DFT results

* Rb3K4Mg8Ga8(NO)F48·H2O (P1): r2SCAN density 3.28 g cm⁻³, signed distance to the hull of all other phases (positive above) 22 meV atom⁻¹, cohesive energy 4.40 eV per atom
* Co8(AsPO7)(P2O7)3 (P1): r²SCAN+U (remark: the crystal is unstable) reaction energy for O2 evolution 2.60 eV per molecule
* CsAgS (P4/nmm): r2SCAN theoretical bandgap energy 1.40 eV
* Co2O2(TeO3) (C2/c): r²SCAN+rVV10 density 6.02 g cm⁻³, cohesive energy 4.55 eV per atom